r²SCAN+rVV10 predicts that amorphous Si74Y15Ge11 oxide (remark: a learned potential made the glass) has a clamped-ion relative permittivity of 2.47 and a static dielectric constant (electronic + ionic) of 5.57.
r²SCAN+rVV10 gives a-GeSiSe (atomic ratio Ge:Si:Se = 33:34:33) (remark: a learned potential made the glass) a clamped-ion relative permittivity of 12.1 and a static dielectric constant (electronic + ionic) of 15.5.
r²SCAN+rVV10 predicts that a-Zr–Ti–O (29 at.% Zr, 4.3 at.% Ti and 66.7 at.% O) (remark: a learned potential made the glass) has a clamped-ion relative permittivity of 4.95 and a static dielectric constant (electronic + ionic) of 26.4.
r²SCAN+rVV10 predicts that a-Si–Zr–O–N (29.7 at.% Si, 9.9 at.% Zr, 23 at.% O and 37.5 at.% N) (remark: a learned potential made the glass) has a clamped-ion relative permittivity of 4.20 and a static dielectric constant (electronic + ionic) of 10.8.
r²SCAN+rVV10 predicts that a-SiC:H (38 at.% Si, 38 at.% C and 24 at.% H, mass density 2.109 g cm⁻³) (remark: a learned potential made the glass) has a clamped-ion relative permittivity of 5.43 and a static dielectric constant (electronic + ionic) of 8.09.
r²SCAN+rVV10 predicts that a-Sr–Zr–O (20 at.% Sr, 20 at.% Zr and 60 at.% O) (remark: a learned potential made the glass) has a clamped-ion relative permittivity of 3.77 and a static dielectric constant (electronic + ionic) of 16.4.
r²SCAN+rVV10 predicts that a-Al–Y–O–N (23.5 at.% Al, 20.8 at.% Y, 34 at.% O and 21.7 at.% N) (remark: a learned potential made the glass) has a clamped-ion relative permittivity of 4.19 and a static dielectric constant (electronic + ionic) of 15.4.
r²SCAN+rVV10 predicts that a-InSbSe (atomic ratio In:Sb:Se = 18:6:76) (remark: a learned potential made the glass) has a clamped-ion relative permittivity of 9.32 and a static dielectric constant (electronic + ionic) of 20.2.
r²SCAN+rVV10 gives a-Ta–Nb–Hf–O (22.6 at.% Ta, 3.5 at.% Nb, 2.9 at.% Hf and 71 at.% O) (remark: a learned potential made the glass) a clamped-ion relative permittivity of 4.24 and a static dielectric constant (electronic + ionic) of 19.5.
r²SCAN+rVV10 gives a-Zn–Ge–Mg–Ga–O (23.1 at.% Zn, 12.8 at.% Ge, 3.9 at.% Mg, 3 at.% Ga and 57.2 at.% O) (remark: a learned potential made the glass) a clamped-ion relative permittivity of 3.56 and a static dielectric constant (electronic + ionic) of 11.2.
r²SCAN+rVV10 gives a-BCN:H (45 at.% B, 5 at.% C, 40 at.% N and 10 at.% H, mass density 2.497 g cm⁻³) (remark: a learned potential made the glass) a clamped-ion relative permittivity of 4.89 and a static dielectric constant (electronic + ionic) of 8.31.
r²SCAN+rVV10 predicts that a-GeSiSeS (atomic ratio Ge:Si:Se:S = 25:8:33:34) (remark: a learned potential made the glass) has a clamped-ion relative permittivity of 5.01 and a static dielectric constant (electronic + ionic) of 7.02.